compound & symmetry & system & functional & remark & configurational energy relative to the ordered Cm structure containing 42% unlike pairs [meV per atom] \\
\hline
ordered Sc$_{0.25}$Al$_{0.75}$N & Cm, No. 8 & 46% unlike-species pairs, Cm ordering & r2SCANh & doubtful: it includes the strain energy of another functional's geometry & -13.99 \\
ordered Al$_{0.25}$Ga$_{0.75}$As & Cm, No. 8 & 46% unlike-species pairs, Cm ordering & LDA & - & 0.275 \\
ordered In$_{0.75}$Ga$_{0.25}$N & Pm, No. 6 & - & r²SCAN & - & -7.187 \\
Zn4SSe3 & Cm & Cm order with 46% unlike pairs & MACE-MPA-0+D3(BJ) (machine-learned potential) & - & -0.772 \\
ordered In$_{0.25}$Ga$_{0.75}$As & Cm, No. 8 & 46% unlike-species pairs, Cm ordering & PBE+D4 & doubtful: it includes the strain energy of another functional's geometry & -3.828 \\
In4AsP3 & Cm & Cm order with 46% unlike pairs & PET-OMAD-S (machine-learned potential) & - & -0.831 \\
ordered Ga$_{0.75}$Al$_{0.25}$Sb & Cc, No. 9 & - & GGA-PBEsol & - & -0.003 \\
BeZn3Te4 & Pm & - & GGA-PBE & - & 5.340 \\
ordered Mg$_{0.25}$Zn$_{0.75}$O & Cm, No. 8 & 46% unlike-species pairs, Cm ordering & GGA-PBEsol & - & -0.660 \\
Nb$_{3}$AsP$_{2}$ & Cm, No. 8 & 50% unlike-species pairs, Cm ordering & revTPSS & doubtful: it includes the strain energy of another functional's geometry & -0.600 \\